Relaxed structures from a DFT study of the reaction Ge-H* + Si2Cl6 → Ge-Cl* + SiH(SiCl3)Cl2 (ligand's swap with surface hydrogen; SiCl3 = trichlorosilyl) on Ge(100)-(2×1), with one H on each dimer atom

They can include metastable forms and reference structures, such as a clean host or a free molecule. Learned potentials proposed many of the starting structures, and made any amorphous part.

A slab (Cl6Ge56H24Si2), relaxed in r2SCAN+rVV10 with the first 32 atoms held:
88
Lattice="11.3135 0 0 0 11.3135 0 0 0 27.5" pbc="T T F"
H 3.677 0.849 6.007
H 9.331 0.846 6
H 4.808 1.98 6.007
H 10.467 1.982 6
H 0.846 3.674 6
H 6.505 3.677 6.007
H 1.982 4.811 6
H 7.637 4.808 6.007
H 3.674 6.503 6
H 9.334 6.505 6.007
H 4.811 7.639 6
H 10.465 7.637 6.007
H 0.849 9.334 6.007
H 6.503 9.331 6
H 1.98 10.465 6.007
H 7.639 10.467 6
Ge 2.828 0 6.937
Ge 8.485 0 6.937
Ge 0 2.828 6.937
Ge 5.657 2.828 6.937
Ge 2.828 5.657 6.937
Ge 8.485 5.657 6.937
Ge 0 8.485 6.937
Ge 5.657 8.485 6.937
Ge 1.414 1.414 8.352
Ge 7.071 1.414 8.352
Ge 4.243 4.243 8.352
Ge 9.899 4.243 8.352
Ge 1.414 7.071 8.352
Ge 7.071 7.071 8.352
Ge 4.243 9.899 8.352
Ge 9.899 9.899 8.352
Ge 11.29 0.022 9.755
Ge 2.807 2.85 9.758
Ge 8.507 2.805 9.757
Ge 0.021 5.636 9.759
Ge 5.635 5.68 9.755
Ge 2.851 8.463 9.757
Ge 8.463 8.508 9.759
Ge 5.679 11.291 9.76
Ge 4.243 1.414 11.086
Ge 7.072 4.246 11.079
Ge 9.898 7.072 11.087
Ge 1.411 9.898 11.079
Ge 9.896 1.408 11.251
Ge 1.414 4.242 11.253
Ge 4.248 7.075 11.251
Ge 7.071 9.899 11.259
Ge 5.661 2.834 12.441
Ge 8.481 5.659 12.447
Ge 11.312 8.489 12.447
Ge 2.823 11.31 12.441
Ge 11.308 2.823 12.704
Ge 2.834 5.663 12.704
Ge 5.662 8.483 12.722
Ge 8.488 11.309 12.722
Ge 1.486 1.329 13.993
Ge 6.996 1.506 14.002
Ge 4.328 4.17 13.993
Ge 9.815 4.317 13.992
Ge 7.158 6.987 14.019
Ge 1.34 7.155 13.993
Ge 9.983 9.812 14.019
Ge 4.151 9.974 14.001
Ge 5.096 0.561 15.207
Ge 3.335 2.321 15.242
Ge 10.803 6.167 15.244
Ge 7.958 3.364 15.27
Ge 6.187 5.122 15.271
Ge 9.043 7.927 15.267
Ge 2.293 9.012 15.27
Ge 0.535 10.784 15.271
H 5.461 0.195 16.656
H 2.961 2.695 16.684
H 8.35 2.993 16.709
H 5.802 5.491 16.715
H 11.181 5.789 16.686
H 8.714 8.257 16.728
H 2.664 8.621 16.709
H 0.166 11.168 16.715
Cl 8.208 11.143 17.547
Cl 5.829 8.765 17.553
Cl 3.235 0.056 18.62
Cl 5.606 2.427 18.613
Si 6.701 10.275 18.616
Si 5.098 0.566 19.275
Cl 7.526 9.454 20.287
Cl 5.047 0.623 21.31

A slab (Cl6Ge56H24Si2), relaxed in r2SCAN+rVV10 with the first 32 atoms held:
88
Lattice="11.3135 0 0 0 11.3135 0 0 0 27.5" pbc="T T F"
H 3.677 0.849 6.007
H 9.331 0.846 6
H 4.808 1.98 6.007
H 10.467 1.982 6
H 0.846 3.674 6
H 6.505 3.677 6.007
H 1.982 4.811 6
H 7.637 4.808 6.007
H 3.674 6.503 6
H 9.334 6.505 6.007
H 4.811 7.639 6
H 10.465 7.637 6.007
H 0.849 9.334 6.007
H 6.503 9.331 6
H 1.98 10.465 6.007
H 7.639 10.467 6
Ge 2.828 0 6.937
Ge 8.485 0 6.937
Ge 0 2.828 6.937
Ge 5.657 2.828 6.937
Ge 2.828 5.657 6.937
Ge 8.485 5.657 6.937
Ge 0 8.485 6.937
Ge 5.657 8.485 6.937
Ge 1.414 1.414 8.352
Ge 7.071 1.414 8.352
Ge 4.243 4.243 8.352
Ge 9.899 4.243 8.352
Ge 1.414 7.071 8.352
Ge 7.071 7.071 8.352
Ge 4.243 9.899 8.352
Ge 9.899 9.899 8.352
Ge 11.293 0.021 9.758
Ge 8.506 2.807 9.758
Ge 2.807 2.851 9.757
Ge 0.022 5.635 9.757
Ge 5.634 5.68 9.758
Ge 2.852 8.462 9.758
Ge 8.463 8.506 9.757
Ge 5.679 11.29 9.757
Ge 4.243 1.414 11.081
Ge 7.07 4.245 11.084
Ge 9.9 7.071 11.082
Ge 1.415 9.896 11.085
Ge 9.899 1.414 11.251
Ge 1.417 4.246 11.252
Ge 4.243 7.071 11.257
Ge 7.068 9.896 11.252
Ge 5.654 2.83 12.442
Ge 8.485 5.661 12.446
Ge 0.002 8.48 12.447
Ge 2.832 11.311 12.443
Ge 0.002 2.831 12.705
Ge 2.83 5.658 12.718
Ge 5.657 8.483 12.719
Ge 8.484 11.31 12.706
Ge 1.496 1.334 13.991
Ge 6.99 1.494 13.99
Ge 4.326 4.16 14.008
Ge 9.823 4.326 13.994
Ge 7.155 6.988 14.013
Ge 1.332 7.153 14.012
Ge 9.977 9.815 13.996
Ge 4.16 9.982 14.009
Ge 7.966 3.349 15.247
Ge 0.52 10.793 15.249
Ge 5.129 0.539 15.256
Ge 3.357 2.29 15.255
Ge 6.204 5.109 15.255
Ge 10.779 6.186 15.264
Ge 9.023 7.954 15.264
Ge 2.282 9.032 15.256
H 5.508 0.195 16.705
H 2.978 2.635 16.704
H 8.34 2.972 16.691
H 5.85 5.455 16.707
H 11.132 5.806 16.711
H 8.672 8.332 16.713
H 2.636 8.685 16.708
H 0.146 11.17 16.693
Cl 2.878 5.589 17.449
Cl 5.607 8.549 17.431
Si 3.199 6.56 19.209
Si 5.295 7.593 19.201
Cl 6.753 6.203 19.487
Cl 1.742 7.951 19.492
Cl 3.149 5.214 20.734
Cl 5.349 8.951 20.714

A slab (Cl6Ge56H24Si2), relaxed in r2SCAN+rVV10 with the first 32 atoms held:
88
Lattice="11.3135 0 0 0 11.3135 0 0 0 27.5" pbc="T T F"
H 3.677 0.849 6.007
H 9.331 0.846 6
H 4.808 1.98 6.007
H 10.467 1.982 6
H 0.846 3.674 6
H 6.505 3.677 6.007
H 1.982 4.811 6
H 7.637 4.808 6.007
H 3.674 6.503 6
H 9.334 6.505 6.007
H 4.811 7.639 6
H 10.465 7.637 6.007
H 0.849 9.334 6.007
H 6.503 9.331 6
H 1.98 10.465 6.007
H 7.639 10.467 6
Ge 2.828 0 6.937
Ge 8.485 0 6.937
Ge 0 2.828 6.937
Ge 5.657 2.828 6.937
Ge 2.828 5.657 6.937
Ge 8.485 5.657 6.937
Ge 0 8.485 6.937
Ge 5.657 8.485 6.937
Ge 1.414 1.414 8.352
Ge 7.071 1.414 8.352
Ge 4.243 4.243 8.352
Ge 9.899 4.243 8.352
Ge 1.414 7.071 8.352
Ge 7.071 7.071 8.352
Ge 4.243 9.899 8.352
Ge 9.899 9.899 8.352
Ge 11.293 0.022 9.758
Ge 2.806 2.849 9.758
Ge 8.507 2.807 9.757
Ge 0.021 5.635 9.757
Ge 5.635 5.681 9.758
Ge 2.853 8.464 9.758
Ge 8.461 8.506 9.758
Ge 5.679 11.288 9.757
Ge 4.24 1.408 11.08
Ge 7.074 4.247 11.082
Ge 9.898 7.07 11.083
Ge 1.418 9.9 11.083
Ge 9.898 1.414 11.252
Ge 1.413 4.244 11.251
Ge 4.247 7.076 11.256
Ge 7.066 9.895 11.256
Ge 5.657 2.826 12.431
Ge 0.002 8.485 12.438
Ge 8.485 5.66 12.451
Ge 2.83 11.311 12.452
Ge 11.312 2.829 12.709
Ge 2.829 5.662 12.706
Ge 5.657 8.486 12.731
Ge 8.482 11.31 12.707
Ge 1.493 1.336 13.999
Ge 6.985 1.495 13.989
Ge 4.325 4.161 13.98
Ge 9.819 4.323 14.003
Ge 7.158 6.987 14.022
Ge 1.334 7.156 13.997
Ge 9.98 9.814 13.991
Ge 4.156 9.985 14.026
Ge 3.353 2.314 15.25
Ge 6.186 5.106 15.25
Ge 5.12 0.555 15.262
Ge 7.955 3.349 15.251
Ge 10.795 6.182 15.26
Ge 9.037 7.95 15.264
Ge 2.278 9.021 15.27
Ge 0.52 10.788 15.254
H 5.504 0.221 16.712
H 2.983 2.704 16.692
H 8.327 2.958 16.692
H 5.776 5.441 16.689
H 11.184 5.808 16.701
H 8.701 8.347 16.709
H 2.61 8.641 16.723
H 0.136 11.165 16.695
Cl 5.682 8.531 17.212
Cl 8.279 5.571 18.587
Cl 4.13 6.296 19.137
Si 5.5 7.799 19.104
Si 7.578 7.028 19.824
Cl 8.887 8.585 19.838
Cl 4.896 9.297 20.341
Cl 7.377 6.278 21.703

A slab (Cl6Ge56H24Si2), relaxed in r2SCAN+rVV10 with the first 32 atoms held:
88
Lattice="11.3135 0 0 0 11.3135 0 0 0 27.5" pbc="T T F"
H 3.677 0.848 6.007
H 9.331 0.846 6
H 4.808 1.98 6.007
H 10.467 1.982 6
H 0.846 3.674 6
H 6.505 3.677 6.007
H 1.982 4.811 6
H 7.637 4.808 6.007
H 3.674 6.503 6
H 9.334 6.505 6.007
H 4.811 7.639 6
H 10.465 7.637 6.007
H 0.848 9.334 6.007
H 6.503 9.331 6
H 1.98 10.465 6.007
H 7.639 10.467 6
Ge 2.828 0 6.937
Ge 8.485 0 6.937
Ge 0 2.828 6.937
Ge 5.657 2.828 6.937
Ge 2.828 5.657 6.937
Ge 8.485 5.657 6.937
Ge 0 8.485 6.937
Ge 5.657 8.485 6.937
Ge 1.414 1.414 8.352
Ge 7.071 1.414 8.352
Ge 4.243 4.243 8.352
Ge 9.899 4.243 8.352
Ge 1.414 7.071 8.352
Ge 7.071 7.071 8.352
Ge 4.243 9.899 8.352
Ge 9.899 9.899 8.352
Ge 11.29 0.022 9.757
Ge 2.807 2.849 9.759
Ge 8.507 2.805 9.755
Ge 0.022 5.635 9.759
Ge 5.635 5.68 9.757
Ge 2.852 8.464 9.755
Ge 8.462 8.508 9.761
Ge 5.679 11.291 9.759
Ge 4.244 1.413 11.087
Ge 7.07 4.239 11.079
Ge 9.899 7.072 11.087
Ge 1.418 9.901 11.079
Ge 9.893 1.41 11.251
Ge 1.414 4.243 11.253
Ge 4.247 7.078 11.251
Ge 7.07 9.9 11.259
Ge 5.66 2.827 12.447
Ge 8.481 5.651 12.441
Ge 0.006 8.489 12.441
Ge 2.83 11.31 12.447
Ge 8.48 0.002 12.723
Ge 11.308 2.822 12.703
Ge 2.835 5.663 12.703
Ge 5.655 8.491 12.723
Ge 1.488 1.331 13.991
Ge 6.983 1.499 14.02
Ge 4.327 4.169 13.991
Ge 9.815 4.315 13.992
Ge 7.146 6.98 14.001
Ge 1.343 7.156 13.993
Ge 9.991 9.824 14.002
Ge 4.159 9.988 14.02
Ge 3.337 2.32 15.241
Ge 10.808 6.163 15.241
Ge 9.049 7.922 15.207
Ge 5.096 0.562 15.266
Ge 7.956 3.364 15.27
Ge 6.184 5.122 15.269
Ge 2.294 9.016 15.271
Ge 0.535 10.787 15.27
H 5.421 0.237 16.729
H 2.958 2.698 16.683
H 8.342 2.995 16.713
H 5.792 5.492 16.708
H 11.179 5.792 16.684
H 8.688 8.283 16.657
H 2.662 8.631 16.715
H 0.164 11.179 16.709
Cl 5.933 8.66 17.495
Cl 8.314 11.042 17.485
Cl 10.889 8.458 18.641
Si 7.424 9.555 18.564
Cl 8.52 6.091 18.651
Si 9.017 7.966 19.281
Cl 6.571 10.415 20.202
Cl 9.036 7.955 21.317
